DFT results

According to GGA-PBEsol, FeB in Pnma (+0.5% uniaxial strain along [001]) has a total magnetic moment per atom of 0.55 μ_B/atom. In experiments on unstrained FeB (Pnma), the saturation moment per atom is 0.56 μB (extrapolated to 0 K). According to LDA, Cd₂FeClBr₅ in P3m1, #156 (keeping the Mg₂FeClBr₅ lattice) has a total magnetic moment per atom of 0.44 μ_B/atom. At the r²SCAN level, CuCrO2 in C2/m (+2.4% uniaxial strain along [001]) shows a total magnetic moment per atom of 0.00 μ_B/atom. According to GGA-PBEsol, Mn2PtNi5 in Cmmm has a total magnetic moment per atom of 1.15 μ_B/atom. At the GGA-PBEsol level, Al₂MnCo intermetallic in P4/mmm, #123 shows a total magnetic moment per atom of 0.54 μ_B/atom. According to GGA-PBEsol, Mn3FeNi4 in P4/mmm (-2% biaxial strain in the (001) plane) has a total magnetic moment per atom of 1.97 μ_B/atom. At the GGA-PBE level, potassium rhodium chromium fluoride (K₆RhCrF₁₂) in R-3m, #166 shows a total magnetic moment per atom of 0.15 μ_B/atom. According to PBE+D3(BJ), titanium vanadium sulfide (TiVS₄) in P-3m1, #164 has a total magnetic moment per atom of 0.11 μ_B/atom. According to r²SCAN, yttrium silver manganese oxide (YAgMnO₄) in Pbcm, #57 has a total magnetic moment per atom of 0.43 μ_B/atom. At the GGA-PBEsol level, MnNi2O4 in Fd-3m (remark: not the ground state; doubtful) shows a total magnetic moment per atom of 0.77 μ_B/atom. According to GGA-PBE, MnFe₂Pd₄Ni₅ intermetallic in Pmm2, #25 has a total magnetic moment per atom of 1.20 μ_B/atom. According to GGA-PBE, Li₂MnSiO₄ in Fmm2, #42 (+1% equibiaxial strain in (100), other strain components zero) has a total magnetic moment per atom of 0.00 μ_B/atom. At the r²SCAN level, scheelite-type SmAsO₄ shows a total magnetic moment per atom of 0.83 μ_B/atom. At the LDA level, Tl2OsBr6 in Fm-3m (on the lattice of K2OsBr6) shows a total magnetic moment per atom of 0.22 μ_B/atom. At the LDA (VWN) level, MnPt₂Co intermetallic in P3m1, #156 (remark: not the ground state) shows a total magnetic moment per atom of 1.05 μ_B/atom. According to r²SCAN, Ni-diopside (CaNiSi₂O₆) (+2% strain applied along the [001] axis) has a total magnetic moment per atom of 0.20 μ_B/atom. At the PBE+U level, gold vanadium oxide (AuVO₂) in R-3m, #166 shows a total magnetic moment per atom of 0.27 μ_B/atom. According to r²SCAN, TaCo intermetallic in P-6m2, #187 (remark: doubtful) has a total magnetic moment per atom of 0.66 μ_B/atom. At the r²SCAN level, MnFe2 in P-3m1 (-3% biaxial strain in the (0001) plane) shows a total magnetic moment per atom of 1.89 μ_B/atom. At the LDA level, Ni in Fm-3m, #225 shows a total magnetic moment per atom of 0.61 μ_B/atom. As measured, it has a saturation moment per atom of 0.6 μB (fcc). According to LDA, cobalt carbide (Co₃C) in Pnma, #62 has a total magnetic moment per atom of 0.67 μ_B/atom. According to PBE+D3(BJ), TaRe₃S₆Te₂ in P-6m2, #187 has a total magnetic moment per atom of 0.07 μ_B/atom. At the r2SCAN+rVV10 level, Cs3CoF6 in Fm-3m (remark: not the ground state) shows a total magnetic moment per atom of 0.40 μ_B/atom. At the GGA-PBEsol level, Cu4GaNbO8 in I-4m2 shows a total magnetic moment per atom of 0.27 μ_B/atom.